TiNb$_{5}$Co$_{16}$Al$_{2}$ (Fmmm, No. 69) was studied in PBEsol (remark: doubtful: the average over energy may be far from the value at the Fermi level itself, and can even change the other way), where its density of states within about 0.4 eV of the Fermi level equals 0.850 states/eV per atom. InAlPSb (Cc, No. 9) was studied in PBEsol, where its volume equals 26.8 Å³ per atom. Within PBEsol, the (110) surface of Ti2Nb2CN3 (P4mm) (6.5 Å film) is found to have a surface energy of 1.50 J/m². Within r2SCAN+D3(BJ), Ge$_\text{Ga}$ in Ti$_{3}$Ga (Pm$\bar{3}$n, No. 223) (on 1 of 8 sublattice sites) is found to have a density of states within about 0.4 eV of the Fermi level of 1.238 states/eV per atom. Within r²SCAN, a neutral W-on-Ta antisite (site 2 of 2) in Ta2WMoN4 (P3m1) (32-atom cell) (remark: doubtful: the cells may differ in a second way, such as a distortion that only some of them made, so their differences needn't come from the stated change) is found to have a density of states within about 0.4 eV of the Fermi level of 0.276 states/eV per atom. Within MS-PBEl, a neutral N interstitial in FePd7 (Fm-3m) (32-atom cell) is found to have a density of states within about 0.4 eV of the Fermi level of 1.066 states/eV per atom, a spin polarisation near the Fermi level of -31.12 %, a net spin moment of the cell of 21.34 μB and a largest spin moment on one atom of 3.508 μB. Within r²SCAN, Ag$_\text{Ir}$ in MgNbIrNi (F$\bar{4}$3m, No. 216) (on 1 of 8 sublattice sites) is found to have a substitution energy of 2.03 eV. Within optB86b-vdW, the ScMnGe (001) surface (P4/nmm, No. 129) (20.2 Å thick layer) (remark: doubtful: it includes the strain energy of another functional's geometry) is found to have a surface energy of 1.15 J/m². Within HSE06, ordered Mg$_{0.5}$Cd$_{0.5}$Te (Cm, No. 8) is found to have a calculated band gap of 2.33 eV. Within EAM (force field), PdCuAgAu5 (C2/c) is found to have a bulk modulus of 161 GPa. Within HSE06, the Ba$_{2}$Ag (10$\bar{1}$0) surface (P$\bar{3}$m1, No. 164) (4.1 Å thick layer) is found to have a work function of 2.33 eV. the AuCu$_{8}$ (110) surface (I4/mmm, No. 139) (10.9 Å thick layer) was studied in r2SCAN+SOC (remark: doubtful: it includes the strain energy of another functional's geometry), where its surface energy equals 1.83 J/m².